First-principles data

## Si [Fd-3m], ordered alloy with Be on 1 of 16 Si sites, neutral Si15Be cell of symmetry F-43m, in shear on (111) along [11-2], other stresses relaxed
r2SCAN results
true shear stress (at 1.4% shear strain): 0.54 GPa
true shear stress (at 3.5% shear strain): 1.20 GPa
true shear stress (at 7% shear strain): 2.49 GPa
true shear stress (at 10.5% shear strain): 3.74 GPa
true shear stress (at 14% shear strain): 5.02 GPa
true shear stress (at 17.5% shear strain): 6.15 GPa